First-principles data

WOF3I + HI → WOF2I2 + HF (gas-phase protonolysis) / transition-state theory with Eckart tunneling on ωB97M-V//ωB97X-D3(BJ) (remark: this method missed its lab check on rates) / log10 of the reaction probability per collision (100 °C, high-pressure limit) -12.2 / log10 of the reaction probability per collision (200 °C, high-pressure limit) -10.6 / log10 of the reaction probability per collision (300 °C, high-pressure limit) -9.6 / log10 of the reaction probability per collision (400 °C, high-pressure limit) -8.8
CCHCHCHCC* → CCHCHCHC* + C* step on the Si-terminated (210) surface of TiSi (axes b < c < a) / harmonic transition-state theory on RPBE//rev-vdW-DF2 / log10 of the forward rate constant in s⁻¹ (200 °C) 0.4 / log10 of the forward rate constant in s⁻¹ (300 °C) 2.7 / log10 of the forward rate constant in s⁻¹ (400 °C) 4.2
rutile TiO2 (P42/mnm), Tc on Ti's site, charge +1, spin 1, about C2 symmetry, nucleus: Ti with 6 O at 1.91 to 2.07 Å, 3.63 Å from the atom with the most spin, mean of 2 alike / PBEsol on HSE06 geometries (remark: not checked against measurements) / quadrupole coupling eQVzz/h of ⁴⁷Ti -20.0 MHz
Ge4SeS3 (P-1, no. 2), bismuth-on-selenium substitution, alloy with ordered site occupancies / G₀W₀@r2SCAN + r2SCAN+rVV10 relaxation energies (remark: spin-orbit coupling matters here, and is left out; not converged with the cell's size; not checked against measurements) / transition level above valence band (0/-1) 0.63 eV
Si(CH3)3Cl(ads) on clean Nb(110), not dissociated, surface concentration 0.81E14 cm-2 / rev-vdW-DF2 (remark: at best metastable, as a reacted form is lower in r2SCAN+rVV10) / shortest bond from adsorbate Cl to surface Nb 2.73 Å
H interstitial in amorphous In-Si-O (In:Si = 14:1) / HISS (remark: a learned potential made the glass; not checked against measurements; some of its traps are shallow in r2SCAN, and may ionise in a larger cell) / standard deviation over sites of the transition level (+1/-1) 0.27 eV / standard deviation over sites of the transition level (+1/-1, after any downhill hop at each charge) 0.25 eV
OH/H-terminated GaAs(110), with one OH per surface Ga and one H per surface As, reaction O-H* + SiH3(NiPr2) → O-SiH3* + HNiPr2 (first ligand exchange), periodic surface cell, 1.35 nm² / r2SCAN+rVV10 (remark: not checked against measurements) / adsorption energy before reaction (negative if bound) -0.67 eV / reaction energy (from the separated reactants to the separated products) -0.83 eV / reaction energy (from the separated reactants to the adsorbed products, before desorption) -1.30 eV / desorption energy of the gaseous product 0.47 eV
monoclinic Ga2O3, defect pair of a fluorine-on-oxygen substitution and a titanium-on-gallium substitution, charge +1, spin 1/2, on the O site with 3 Ga at a mean 1.91 Å and the Ga site with 6 O at a mean 2.00 Å, about C1 symmetry, nucleus: Ga with 4 O at 1.83 to 1.86 Å, 3.34 Å from the atom with the most spin / PBEsol on HSE06 geometries (remark: rough, as it's sensitive to the k-mesh; the isotropic part lacks core polarization) / isotropic ⁶⁹Ga hyperfine coupling a 9.58 MHz / axial ⁶⁹Ga hyperfine coupling b (A∥ = a + 2b) 1.27 MHz
beta-Si3N4 (P6_3/m, no. 176), technetium-on-silicon substitution, charge +2, spin 1/2, about Cs symmetry, nucleus: Si with 4 N at 1.71 to 1.79 Å, 3.16 Å from the atom with the most spin / r2SCAN on HSE06 geometries (remark: the isotropic part lacks core polarization) / isotropic ²⁹Si hyperfine coupling a -12.3 MHz / axial ²⁹Si hyperfine coupling b (A∥ = a + 2b) -1.75 MHz
amorphous In-Ga-Zn oxide (In:Ga:Zn = 3:1:1), O atom (bonded to 4 In; 3.23 Å from the defect) at an O vacancy with one H 2.9 Å away (charge -1; as H on metal; the missing O was bonded to 2 In, 1 Ga and 1 Zn; the metals nearest to the vacant site are Ga at 1.4 Å, In at 2.0 Å, In at 2.2 Å, Zn at 2.4 Å and Ga at 3.2 Å) / r²SCAN (remark: such values missed their lab check; a learned potential made the glass; the structure isn't a minimum in HSE06; it may ionize in a larger cell; metals trap two of the electrons, and in HSE06 such forms are almost never as stable as charge +1) / quadrupole coupling C_Q of ¹⁷O -2.55 MHz / field-gradient asymmetry η 0.58
clean AlN(10-10) slab, band of the C-H stretch of CH3 bonded to N (the 5th highest in wavenumber of 6 such; one mode per cell) at the reacting site after the step Hf(NMe2)4 → Hf(NMe2)3* + NMe2*, supercell cross-section 0.9 nm² / HSE06-D3(BJ) (remark: the product may have lower forms) / harmonic wavenumber 2941 cm-1
Ru(10-10) with a terrace Cl coverage of 1.1 nm⁻², etch step *RuCl + *Cl → RuCl2(g) (the Ru is an adatom, and takes Cl from the terrace), 0.92 nm^2 surface supercell / r2SCAN+rVV10 (remark: not checked against measurements; r2SCAN+rVV10's magnetism here may be an artefact; the open-shell product is less sure) / reaction energy (to the separated products) 6.02 eV / desorption energy of the gaseous product 5.73 eV / desorption energy of the gaseous product (from its lowest adsorbed form found) 6.07 eV